Simulation summary

[r²SCAN+U] farringtonite-type Co3(PO4)2 in P21/c (remark: without scattering by spins): a-axis lattice thermal conductivity κ_lat at room temperature (r2SCAN+U, phonon BTE) = 4.73 W/m-K, κ_lat,b (300 K, BTE, r²SCAN+U) = 2.86 W/m-K, phonon thermal conductivity in the c direction at room temperature from the BTE with r2SCAN+U force constants = 4.46 W/m-K, r2SCAN+U Boltzmann-transport lattice thermal conductivity κl along the highest-κ direction at room temperature = 4.94 W/m-K, directionally averaged isotopically pure lattice thermal conductivity κ_lat at room temperature from the Boltzmann transport equation with r²SCAN+U = 3.79 W/m-K